{"compound": "HfZrTi2O8", "space_group": "P1", "method": "HSEsol", "remark": "doubtful: it includes the strain energy of another functional's geometry", "E_mix (ref. ZrTiO4 and HfTiO4, both Pc) [meV/atom]": 0.190}